Simulation summary

crystal	space group	theory	theoretical band gap [eV]
KAsH2	P21/m	DD-r2SCANH with spin-orbit coupling	4.05
NbInCl6	P312, no. 149	HSE06	1.10
Mg2Pt3AlGe3	I-4m2	r2SCAN	0.00
Ru2NbTi	Fm-3m, no. 225	PBEsol	0.00
Mg8Ca13Te7O42	R3, no. 146	HSE06	5.01
RhNiCa2H6	Fm-3m, no. 225	PBEsol	0.00
BaK2O2	P-3m1, no. 164	r2SCAN	2.76
Sn2Mg2Ba	P4/nmm, no. 129	r2SCAN	0.00